Computed values

[ωB97M(2)//PBE0-D3(BJ)] gas-phase reaction Hf(MeCp)2Me(OMe) + NH3 → Hf(MeCp)2(NH2)(OMe) + CH4 (remark: not checked against measurements): heat of reaction at 298 K (ΔH, negative if exothermic) = -90.7 kJ/mol
[scalar-relativistic PBE0] an isolated pair of neutral He and Hg atoms, lowest electronic state found, classical scattering by the repulsive part of the potential, by centre-of-mass energy (remark: not checked against measurements): cross section for momentum transfer at an energy of 100 eV = 1.86 Å², cross section for momentum transfer at an energy of 300 eV = 0.960 Å², cross section for momentum transfer at an energy of 1000 eV = 0.416 Å², cross section for momentum transfer at an energy of 3000 eV = 0.166 Å²